Calculated properties

Q: What does r²SCAN+rVV10 give for the reaction Si-O + NH3 → Si-NH2 + H-O of one molecule with one Si-O bond in CaMgSi2O6 in the amorphous state (site: 1.68 Å Si–O bond (typical), attacked Si CN 4 (O), leaving O with 2 Si and 1 Ca neighbours at 89° and 124° to the bond, molecule present, not yet reacted) (remark: a learned potential made the glass; other bonds change too)?
A: The interatomic distance from the attacked Si center to the leaving-group O is 1.69 angstrom, the distance between the attacked Si and the N of the molecule is 2.82 angstrom, the interatomic distance between the reacting molecule's N and the migrating H is 1.02 angstrom and the distance of the transferred hydrogen atom from the leaving oxygen atom is 3.48 angstrom.

Q: What does r²SCAN+rVV10 give for the reaction Si-O + HBr → Si-Br + H-O of one molecule with one Si-O bond in HfSiO4 in the amorphous state (in the product state after cleavage of one typical Si–O bond (length 1.6 Å, Si–O–Si angle 131°, Si center bound to 4 O, departing O to 2 Si)) (remark: a learned potential made the glass; the molecule splits at another bond first; the attacked bond doesn't fully break)?
A: The interatomic distance from the attacked Si center to the leaving-group O is 1.94 angstrom, the distance between the attacked Si and the Br of the molecule is 2.30 angstrom, the interatomic distance between the reacting molecule's Br and the migrating H is 2.69 angstrom and the distance of the transferred hydrogen atom from the leaving oxygen atom is 0.98 angstrom.